Computed values

Formula & Case & Method & Remark & net GPC (Ru, 100 °C) [atoms/nm²] \\
\hline
thermal ALD of Ru on Ru(10-15) from Ru(Me-amd)2(CO)2, then O2, then H2 & doses: 10 Pa for 2 s then 100 Pa for 10 s then 100 Pa for 10 s, with 5 s purges, Me-amd: N,N'-dimethylacetamidinate & a mean-field microkinetic model on r2SCAN+rVV10//rev-vdW-DF2 (worse than guessing on published processes) & this model missed its lab check; every site acts as a step edge in the model; the precursor already loosens a ligand as it lands; the model has no sink for the precursor's carbon, so any that stays limits growth; no growth of Ru; that may be false, as this functional puts deposition too far uphill & 0.12 \\